Simulation summary

Formula	Case	Theory	Remark	log₁₀(k_TST/s⁻¹) per bond (80 °C, [preassociated etchant] = 1 M)
Si-Si oxidation step for Si in NH3/H2O2/H2O solution (cluster model: SiH(SiH3)(OH)-SiH3)	3 extra waters included explicitly, relative to the preassociated etchant at 1 M, multistep oxidation path	r2SCAN-D4/SMD//B3LYP-D4	this method missed its lab check; the change with temperature is unreliable	6.5